Simulation summary

crystal; space group; functional; result
Cu2HgSiTe3Se; Cm; r2SCAN+rVV10; "1D u_rms(Cu) at 0 K 0.053 Å; 1D u_rms(Hg) at 0 K 0.045 Å; 1D u_rms(Si) at 0 K 0.050 Å; 1D u_rms(Te) at 0 K 0.039 Å; 1D u_rms(Se) at 0 K 0.044 Å"
monoclinic Be2RbF5; C2; DFT-r2SCAN; "1D u_rms(Rb) at 0 K 0.055 Å; 1D u_rms(Be) at 0 K 0.065 Å; 1D u_rms(F) at 0 K 0.071 Å"
tetragonal VPtO4; I41md; DFT-r2SCAN; "1D u_rms(Pt) at 0 K 0.023 Å; 1D u_rms(V) at 0 K 0.037 Å; 1D u_rms(O) at 0 K 0.051 Å"
BiRuO4; Pc; DFT-r2SCAN; "1D u_rms(Bi) at 0 K 0.033 Å; 1D u_rms(Ru) at 0 K 0.031 Å; 1D u_rms(O) at 0 K 0.059 Å"
orthorhombic ZnCu2GeSe2S2; Fmm2; DFT-r2SCAN; "1D u_rms(Cu) at 0 K 0.052 Å; 1D u_rms(Zn) at 0 K 0.049 Å; 1D u_rms(Ge) at 0 K 0.041 Å; 1D u_rms(Se) at 0 K 0.042 Å; 1D u_rms(S) at 0 K 0.050 Å"
Ag2HgSiSeS3; Cm; DFT-r2SCAN; "1D u_rms(Ag) at 0 K 0.060 Å; 1D u_rms(Hg) at 0 K 0.049 Å; 1D u_rms(Si) at 0 K 0.050 Å; 1D u_rms(Se) at 0 K 0.047 Å; 1D u_rms(S) at 0 K 0.055 Å"
monoclinic ordered Cd0.5Zn0.5Te; Cm; r2SCAN+rVV10; "1D u_rms(Cd) at 0 K 0.048 Å; 1D u_rms(Zn) at 0 K 0.051 Å; 1D u_rms(Te) at 0 K 0.041 Å"
orthorhombic ordered Mg0.5Zn0.5Se; Pmn21; r2SCAN+rVV10; "1D u_rms(Mg) at 0 K 0.060 Å; 1D u_rms(Zn) at 0 K 0.049 Å"